{"formula": "initially bare Mo(110), after adsorbing 3.6 N per nm²", "case": "0.84 nm² cell", "xc": "r2SCAN+rVV10", "remark": "from a provisional projection", "mean N-Mo ICOHP (added N bonded to 3 Mo) [eV]": -5.10, "mean N-Mo bond order ICOBI (added N bonded to 3 Mo)": 0.78}